Calculated properties

With HSE06, we obtain for a carbon–nitrogen defect pair (C_Si–N_Si) in c-elemental silicon (charge 0, spin 1/2, about C3v symmetry, nucleus: Si with 1 C at 1.90 Å and 3 Si at 2.38 to 2.41 Å, 1.9 Å from the atom with the most spin, mean of 3 alike) (remark: sensitive to the k-mesh) a N↑ − N↓ in the atom's Voronoi cell of 0.004 electrons, a s contribution to the site's PAW-sphere spin magnetisation of -0.004 electrons, a spin-up minus spin-down p occupation in the atom's PAW sphere of -0.012 electrons and an atomic d spin population ρd (PAW sphere) of 0.011 electrons.